| compound | symmetry | theory | calculated band gap [eV] |
|---|---|---|---|
| InGaSe2S | Cmc21 | DD-r2SCANH with spin-orbit coupling | 2.1 |